Computed values

Q: What does r²SCAN give for HfLu14O48RhW8 [P2, #3] (remark: the magnetic order is undecided)?
A: The highest magnetic moment on any atom is 2.09 μB, the magnetic polarization J is 0.04 T and the ferromagnetic stabilization energy relative to the lowest competing magnetic order is -1 meV per magnetic atom.

Q: What does r²SCAN give for FeMn3Si4 [R3, #146]?
A: The highest magnetic moment on any atom is 2.11 μB, the magnetic polarization J is 0.91 T, the spin polarization ratio at the Fermi energy (absolute value) is 53 % and the ferromagnetic stabilization energy relative to the lowest competing magnetic order is 55 meV per magnetic atom.